## ScSbO4 (Cmmm)
MACE-MPA-0 (machine-learned potential) results
bulk modulus: 161 GPa

## Ni2GeO4 (Fd-3m), P = 8 GPa
HSE06 results
magnetization M: 0.57 Bohr magnetons per atom

## Ga4AlN4As (I-4m2)
PBEsol results
remark: without LO-TO splitting
top zone-centre optical mode: 654 cm⁻¹

## Zr-Ta-Ru compound ZrTa2Ru3 (P4/mmm)
r2SCAN results
DOS within ~0.2 eV of E_F: 0.764 states/eV per atom
direction-averaged Drude plasma frequency: 4.395 eV
basal-plane Drude plasma energy ħω_p: 4.402 eV
bare c-axis plasma frequency ω_p,c: 4.382 eV
⟨ρλ⟩ (orientational average): 10.52 10⁻¹⁶ Ω m²
ρ_0λ within the basal plane: 11.33 10⁻¹⁶ Ω m²

## Zr2AlB6 (zirconium aluminum boride) (R-3m)
HSE06 results
remark: doubtful: it includes the strain energy of another functional's geometry
ΔE_f: -0.69 eV/atom

## Cs2ZnCl3F2 (Amm2)
HSE03 results
computed bandgap energy: 0.00 eV

## LiKSO4 (I-4)
LDA results
electron effective mass m*: 0.62 m₀

## Sn4SeTe3 (R-3m)
r2SCAN results
ΔE_f: -0.29 eV/atom

## Zr-Au-In compound ZrAuIn (P63mc)
HSE06 results
remark: doubtful: it includes the strain energy of another functional's geometry
relative energy E_rel (reference: F-43m structure): 55.21 meV atom⁻¹

## MgSiO3 (Ibam)
PBEsol results
ΔE_f: -2.82 eV/atom
experiment: MgSiO3 (enstatite, Pbca): formation enthalpy -1548.9 kJ/mol (298 K)

## Mn4Pd3Fe (P4/mmm)
r2SCAN results
magnetization M: 2.52 Bohr magnetons per atom

## VFeF6 (vanadium iron fluoride) (R-3)
MS-PBEl results
magnetization M: 0.38 Bohr magnetons per atom

## HfRhAs (hafnium rhodium arsenide) (F-43m), at the lattice parameters of TiRhAs
PBEsol results
remark: doubtful
mean high-frequency relative permittivity: 15.77
long-wavelength index of refraction (isotropic average): 3.970

## CsScTe2 (cesium scandium telluride) (P63/mmc)
r2SCAN results
mass density: 4.969 g/cm³
mean nearest-neighbour distance: 3.176 Å
a-axis lattice constant: 4.351 Å
unit-cell parameter c: 17.66 Å
average Cs-site bond length (6 nearest neighbors): 3.775 Å

## LiAgGa2Se4 (I-4)
MACE-MPA-0 (machine-learned potential) results
bulk modulus: 38 GPa

## KTlIn2Cl4 (potassium thallium indium chloride) (P2/m)
evGW0@r2SCAN results
computed lowest direct bandgap: 3.569 eV

## LiAlGe (lithium aluminum germanide) (F-43m)
PBEsol results
DOS within ~0.2 eV of E_F: 0.031 states/eV per atom

## BeCdSe2 (beryllium cadmium selenide) (P-4m2), under biaxial strain of +1% in the (001) plane, other dimensions fixed
r2SCAN results
total energy per atom referenced to zero strain: 1.604 meV atom⁻¹
average in-plane stress (tensile positive): 1.290 GPa

## Fe-Ir compound FeIr7 (Fm-3m)
PBEsol results
remark: not the ground state
magnetization M: 0.42 Bohr magnetons per atom

## Ti2SiSn (I-4m2)
rSCAN results
DOS within ~0.2 eV of E_F: 0.775 states/eV per atom
mean magnitude of the group velocity on the Fermi surface: 3.159 10⁵ m/s

## Rb2PbAs2 (Ibam)
r2SCAN results
hole eff. mass (directional harmonic avg.): 1.299 m₀
ω_max(Γ) of the simulation cell: 192.2 cm⁻¹

## AgZn2InS4 (silver zinc indium sulfide) (I-42m)
r2SCAN+rVV10 results
electron effective mass m*: 0.17 m₀

## Nb-Mo-Ru compound NbMo2Ru (Ama2)
MS-PBEl results
volume: 15.7 Å³ per atom

## OsGa3 (P42/mnm), -1.2% biaxial strain in the (001) plane
PET-OMat-S (machine-learned potential) results
total energy per atom referenced to zero strain: 3.266 meV atom⁻¹
average in-plane stress (tensile positive): -2.390 GPa